DD-r2SCAN run on Ge, S(Ge)-F(i), minimum-energy configuration at every charge state finished: lowest principal elastic dipole moment at charge -1 and E_F = E_v (positive sign: defect expands the lattice) = -1.3 eV, second-largest principal value of the elastic dipole tensor P_ij at q = -1 with the Fermi level at the valence band edge (positive sign for expansion) = 7.4 eV, largest principal elastic dipole component, q = -1, Fermi level referenced to and set at the VBM (positive sign for lattice dilation) = 11.1 eV
DD-r2SCAN run on monoclinic HfO2, Y(Hf)-H(i), minimum-energy configuration at every charge state (remark: not checked against measurements) finished: lowest principal value of the force dipole tensor at defect charge q = 0 (positive when it dilates the crystal) = 5.6 eV, middle principal value of the elastic dipole tensor P_ij at q = 0 (positive = expands the crystal) = 9.8 eV, P_1 in the 0 charge state (elastic dipole principal values ordered P_1 ≥ P_2 ≥ P_3, positive for dilatation of the crystal) = 15.5 eV
r2SCAN meta-GGA run on C [Fd-3m], Al on C's site next to interstitial C, in its lowest form at each charge finished: lowest principal value of the force dipole tensor at defect charge q = 0 (positive when it dilates the crystal) = 24.8 eV, middle principal value of the elastic dipole tensor P_ij at q = 0 (positive = expands the crystal) = 55.0 eV, P_1 in the 0 charge state (elastic dipole principal values ordered P_1 ≥ P_2 ≥ P_3, positive for dilatation of the crystal) = 83.7 eV
DD-r2SCAN run on MgO, F(O)-Sc(Mg), minimum-energy configuration at every charge state (remark: the supercell may bias an open shell's anisotropy; not checked against measurements) finished: lowest principal elastic dipole moment at charge +1 and E_F = E_v (positive sign: defect expands the lattice) = 8.1 eV, second-largest principal value of the elastic dipole tensor P_ij at q = +1 with the Fermi level at the valence band edge (positive sign for expansion) = 8.4 eV, largest principal elastic dipole component, q = +1, Fermi level referenced to and set at the VBM (positive sign for lattice dilation) = 10.9 eV